Computed values

formula	symmetry	theory	result
YWO4Br	#12	r2SCAN	number of electrons in occupied 4p states per Br atom 5.5; DOS-weighted average of E − E_VBM over occupied Br 4p states -1.41 eV
Cr2NiIr2	C2/m	r2SCAN	CIE L* 86; CIE a* 0.00; yellowness (b*) 1; CIELAB chroma C* 1
ZnGa3Sb4	#121	r²SCAN+rVV10	absorption cross section per unit volume of a small sphere in water from 400 to 700 nm 7.4 μm²/μm³; absorption cross section per unit volume of a small sphere in water from 700 to 1350 nm 10 μm²/μm³
CrCo4Ni	#123	r2SCAN	dNN(Co–Co) 2.45 Å; dNN(Cr–Cr) 2.46 Å; dNN(Ni–Ni) 2.46 Å
ScCrI6	#162	r²SCAN+U+rVV10 shifted to the HSE06 gap	long-wavelength index of refraction 2.31; electronic contribution to the dielectric constant 5.32; optical constant n at 589 nm 2.70; long-wavelength Δn 0.134; optical birefringence at 589 nm 0.184; optical absorption edge at 1 μm⁻¹ (direct transitions only) 2.15 eV
La2Mg4PdAu	#38	r2SCAN	formation energy per atom -0.55 eV atom⁻¹
NiCu15	P-6m2	r2SCAN	avg. Bader vol. (Ni) 11.6 Å^3; avg. Bader vol. (Cu) 11.4 Å^3
Sr2CrTaO6	#87	r²SCAN+U	distance to the convex hull 0.0 meV per atom; ρ_calc 6.83 g/cm3; formation energy E_f calculated with spin–orbit coupling (SOC) -3.209 eV atom⁻¹